Simulation summary

SnZrPtSTe<sub>4</sub>Se [Cm, monoclinic] was studied in DFT (PBEsol), where its mean distance from Pt to its 6 nearest neighbours equals 2.651 Å and its mean distance from Zr to its 6 nearest neighbours equals 2.804 Å.
Pt<sub>3</sub>Zn<sub>2</sub>O<sub>8</sub> [C2/m, monoclinic] was studied in r2SCAN meta-GGA, where its mean distance from Pt to its 6 nearest neighbours equals 2.027 Å.
Ti<sub>2</sub>W<sub>2</sub>CoPt<sub>3</sub>Si<sub>8</sub> [C2/m, monoclinic] was studied in r2SCAN meta-GGA, where its mean distance from Pt to its 6 nearest neighbours equals 2.514 Å and its mean distance from Co to its 6 nearest neighbours equals 2.353 Å.
Within DFT (PBEsol), Eu4NiPtCu2Al8 [Cm] is found to have a mean distance from Pt to its 6 nearest neighbours of 2.561 Å and a mean distance from Ni to its 6 nearest neighbours of 2.472 Å.
Pd5Pt3Te12 [Pm] was studied in DFT (PBEsol), where its mean distance from Pt to its 6 nearest neighbours equals 2.665 Å and its mean distance from Pd to its 6 nearest neighbours equals 2.676 Å.
NiPtTe<sub>10</sub> [C2/m, monoclinic] was studied in r2SCAN meta-GGA, where its mean distance from Pt to its 6 nearest neighbours equals 2.720 Å and its mean distance from Ni to its 6 nearest neighbours equals 2.632 Å.
Within r2SCAN+D3(BJ), TiHf<sub>2</sub>PtSe<sub>8</sub> [P2/m, monoclinic] is found to have a mean distance from Pt to its 6 nearest neighbours of 2.543 Å and a mean distance from Hf to its 6 nearest neighbours of 2.649 Å.